Formula & Case & Functional & Remark & Result \\
\hline
Cr + Zn system (two neutral atoms in free space) & lowest state found, E(AB) − E(A) − E(B) & scalar-relativistic Hartree-Fock & not checked against measurements & E_int at R = 0.25 Å 7780.5 eV; E_int at R = 0.3 Å 5036.2 eV; E_int at R = 0.35 Å 3444.5 eV; E_int at R = 0.4 Å 2449.0 eV; E_int at R = 0.45 Å 1689.9 eV; E_int at R = 0.5 Å 1186.7 eV \\
amorphous TiO₂ surface bearing 4.1 OH groups per nm² & pyridine adsorbed, slab cell with a surface area of 1.46 nm² & r2SCAN+rVV10 & one patch of a glass that a learned potential made & dipole moment change per cell upon adsorption (positive end outward = positive) 0.52 e Å; zero-point energy correction to the adsorption energy 0.07 eV; ΔS_ads^harm at 250 °C, 1 bar -170 J/(mol K) \\
alpha-cristobalite SiO₂ (101) surface carrying 4.9 × 10¹⁴ single silanols/cm² & band of the skeletal bend at CH bonded to two C and Hf (the lower in wavenumber of 2 such; 2 modes per cell) at the reacting site after the step O-Hf(C5H5)(NMe2)2* → O-HfH(C5H5)(NMe2)* + MeN=CH2 (earlier: HfCp(NMe2)3 binds at O-H and loses NMe2 as HNMe2), A_cell = 1.6 nm² & DFT (PBEsol) & not checked against measurements; the product may have lower forms & IR intensity per cell from the dynamic dipole normal to the surface 0.3 km/mol \\
C54 TiSi2(001) with 15.9 O atoms per nm², deposited at random and annealed & mean of 2 samples, 157 Å² surface cell, with a the shortest axis and c the longest & DFT (r2SCAN) & not checked against measurements; the bare face reconstructs in this cell & fraction of reflected electrons with conserved in-plane wavevector 0.37; R_inter (fraction of electrons reflected into another band) 0.51 \\
a single Si adatom on Ti(0001) & - & transition-state theory on r2SCAN+rVV10 with PBEsol's prefactor & this method missed its lab check on barriers; the prefactor is assumed, and may be tenfold off & atomic exchange rate per path, adatom with surface atom, at 25 °C 3.4e-06 s⁻¹; atomic exchange rate per path, adatom with surface atom, at 100 °C 0.016 s⁻¹; atomic exchange rate per path, adatom with surface atom, at 250 °C 240 s⁻¹; atomic exchange rate per path, adatom with surface atom, at 400 °C 50000 s⁻¹ \\
atomic F adsorbed on fluorinated rutile SnO2(110), with 4.7 terminal F and 4.7 bridging F per nm² & surface coverage 0.78 /nm² & r2SCAN+rVV10 & - & surface distortion energy 0.90 eV; interaction energy of the strained adsorbate and surface in the distortion/interaction analysis -1.46 eV; nonlocal dispersion contribution to the adsorption energy -0.13 eV; ΔZPVE upon adsorption 0.06 eV; maximum harmonic frequency of the adsorbate 459 1/cm \\
gas-phase dissociative electron attachment e⁻ + ZnMe2(PMe3) → ZnMe(PMe3)⁻ (as loosely held pieces) + CH3 & - & PBE0-D3(BJ)//ωB97X-D3(BJ) & not checked against measurements & thermodynamic threshold (T = 0 K) 2.39 eV \\
bare Si(100) slab with p(2×2) dimer buckling & I atom (bonded to Si of the surface) of reacted TiI4 (split into I3Ti (on Si) and I (on Si)), at a coverage of 0.85/nm² & HSE06 ΔSCF on r2SCAN+rVV10 geometries & not checked against measurements; other products may be lower & core-level I 3d5/2 binding-energy shift (relative to I bonded to Ti in gaseous titanium tetraiodide) -1.82 eV \\